Calculated properties

When Al3Ga2N3As2 in C2 is calculated with PBE0 (remark: doubtful: it includes the strain energy of another functional's geometry), the excess enthalpy over a mechanical mixture of C2 Ga5N3As2 and C2 Al5N3As2 is 33.89 meV/atom.